Calculated properties

Crystal	Case	Theory	Remark	Lowest segregation energy E_seg,min with respect to the most stable solute site in bulk Cu (negative if bound) [eV]
fcc Cu Σ9 (221)[1-10] symmetrical tilt grain boundary containing C	1.3 solute atoms per nm²	r2SCAN	this method missed its lab check	-0.70